First-principles data

At the HISS level, a neutral V vacancy (site 3 of 3) in V5Al2C3 (R-3m) (40-atom cell) shows a density of states N(E) averaged over approximately E_F ± 0.4 eV of 0.323 states/eV per atom.
At the GGA-PBEsol level, Hf at the Ta position (HfTa) (11-fold site) in TaRuB (Pmma) (1 of 12 replaced) (remark: doubtful: the cells may differ in a second way, such as a distortion that only some of them made, so their differences needn't come from the stated change) shows a density of states N(E) averaged over approximately E_F ± 0.4 eV of 0.462 states/eV per atom.
According to WC, Sc3CoIn2 (P4/mmm) has a density of states N(E) averaged over approximately E_F ± 0.4 eV of 0.682 states/eV per atom and a maximum atom-resolved spin moment of 0.740 Bohr magnetons.
At the r²SCAN+SOC level, Cu3AsS4 (P-43m) shows a density of states N(E) averaged over approximately E_F ± 0.4 eV of 0.355 states/eV per atom.